Calculated properties

Formula  Space group  Case  Functional  Remark  Result  experiment
In$_{6}$AlPAs$_{6}$  Cm, monoclinic  +2% biaxial strain in the (010) plane  DFT (r2SCAN)  -  lattice constant a 14.38 Å; lattice constant b 4.196 Å; lattice constant c 13.01 Å; density 5.083 g/cm³; mean distance to the nearest neighbour 2.596 Å; shortest distance from As to its first shell of neighbours 2.504 Å  -
Co$_{2}$Ni$_{2}$GeSi$_{3}$  Pm, monoclinic  -  GFN1-xTB (tight binding)  -  lowest optical phonon at the zone centre (negative if imaginary) 103.5 cm⁻¹  -
In4GaAs5  Imm2  +0.75% shear strain between [010] and [100]  PET-MAD-S 1.6+D3(BJ) (machine-learned potential)  -  energy relative to the unstrained cell 0.093 meV/atom; shear stress 0.134 GPa  -
PtCu$_{3}$  Pm$\bar{3}$m, cubic  -  PET-OMat-S (machine-learned potential)  -  shear modulus (Hill average) 62.56 GPa; Young's modulus (Hill average) 167.6 GPa; elastic constant C11 220.2 GPa; elastic constant C12 151.0 GPa; elastic constant C44 92.94 GPa; Poisson's ratio (Hill average) 0.340  -
Zn2SnSiO6  R3  -  PBE+D3(BJ)  -  computed band gap 2.3 eV  -
WSeTe  P$\bar{6}$m2, hexagonal  -  HSE06@PBE  -  computed band gap 1.1 eV  -
GeZr$_{3}$O$_{8}$  Pmmm, orthorhombic  -  DFT (PBE)  doubtful: it includes the strain energy of another functional's geometry  energy of formation -2.7 eV per atom  -
Hf$_{2}$CuAl$_{3}$  Cm, monoclinic  -  DFT (PBEsol)  -  shortest distance from Al to its first shell of neighbours 2.427 Å; longest distance from Al to its first shell of neighbours 2.993 Å  -
Cd3SSe2  P3m1  -  Stillinger-Weber (force field)  -  volume 27 Å³ per atom  -
MgAlCH  P4/mmm  +0.75% uniaxial strain along [110]  RPBE  -  lowest optical phonon at the zone centre (negative if imaginary) 189.9 cm⁻¹  -
CoPtSi4  I41/amd  -  MACE-MPA-0 (machine-learned potential)  -  shear modulus (Hill average) 35.42 GPa; Young's modulus (Hill average) 98.80 GPa; elastic constant C11 190.8 GPa; elastic constant C12 146.6 GPa; elastic constant C13 137.2 GPa; elastic constant C33 185.5 GPa  -
Ni$_{4}$GeSi  P$\bar{6}$m2, hexagonal  at 12 GPa  PET-OMat-S (machine-learned potential)  -  volume 11 Å³ per atom  -
In$_{4}$C$_{3}$  R$\bar{3}$m, rhombohedral  -  SevenNet-0 (machine-learned potential)  -  volume 17 Å³ per atom  -
Zn$_{2}$Cr$_{2}$Ti$_{2}$O$_{9}$  P$\bar{3}$c1, trigonal  -  PBE+U  -  volume 11 Å³ per atom  -
chalcopyrite CuAlS2  I-42d  +2% uniaxial strain along [100]  revPBE+D3(BJ)  -  mean electron mass 0.21 electron masses  unstrained CuAlS2 (I-42d): electron mass = 0.12 m_e (single crystal, exciton reflectivity analysis)
NbWCN  Pmm2, orthorhombic  +2.25% shear strain between [001] and [010]  DFT (PBE)  -  computed band gap 0.0 eV  -
SnGe  P6$_{3}$mc, hexagonal  -1.2% biaxial strain in the (11-20) plane  DFT (LDA)  without LO-TO splitting  top optical phonon 247 cm⁻¹  -
Sc$_{4}$InAlN$_{6}$  C2/m, monoclinic  -2% uniaxial strain along [001]  DFT (r2SCAN)  -  computed band gap 1.3 eV  -
HfCo2  Fd-3m  -  DFT (PBEsol)  -  lowest optical phonon at the zone centre (negative if imaginary) 109.3 cm⁻¹  -
Zn$_{2}$GeP$_{2}$I$_{2}$  C2, monoclinic  -  HSE06@PBE  -  computed band gap 1.5 eV  -
InGa$_{3}$N$_{4}$  Cm, monoclinic  -  DFT (PBEsol)  -  lattice constant a 12.06 Å; lattice constant b 3.266 Å; lattice constant c 5.678 Å; density 6.377 g/cm³; mean distance to the nearest neighbour 1.968 Å; β of the conventional cell 117.8 °  -
GeP  -  freestanding sheet, +1.2% biaxial strain in its plane  PW91  -  electron affinity 4.0 eV  -
HfZrO$_{4}$  P2$_{1}$, monoclinic  -  PBE0@PBE  -  computed band gap 6.4 eV  -
KCaCoF$_{6}$  P1, triclinic  -  DFT (r2SCAN)  -  net moment 0.4 μB per atom  -
TaFeAl10  P312  -  DFT (PBEsol)  -  energy of formation -0.1 eV per atom  -
PbGeCO  P3m1  -  DFT (r2SCAN)  doubtful  density of states within about 0.2 eV of the Fermi level 0.149 states/eV per atom  -
Nb3ZrO8  Cmmm  +3.6% biaxial strain in the (010) plane  DFT (r2SCAN)  -  mean in-plane stress, positive in tension 18.14 GPa  -
SiGe  P6$_{3}$/mmc, hexagonal  +2.4% uniaxial strain along [11-20]  PET-OMat-S (machine-learned potential)  -  volume 22 Å³ per atom  -
Ta$_{2}$VC$_{3}$  Immm, orthorhombic  -1.2% biaxial strain in the (001) plane  DFT (r2SCAN)  -  volume 10 Å³ per atom  -
α-Ga$_{4}$GeO$_{8}$  -  -  DFT (PBEsol)  -  computed band gap 2.3 eV  -
ScCrC$_{2}$  P6$_{3}$/mmc, hexagonal  -  PET-OMat-S (machine-learned potential)  -  energy of formation -0.4 eV per atom  -
TiN  P6$_{3}$/mmc, hexagonal  on the lattice of HfN  RPBE  doubtful  mean Fermi velocity 2.804 10⁵ m/s  -